## Pd₂PtAl (P4/mmm)
HSE03 results
average volume per atom: 14.5 Å³ per atom

## CdInAsS (R3m)
MACE-MPA-0 (machine-learned potential) results
enthalpy of formation: -0.44 eV per atom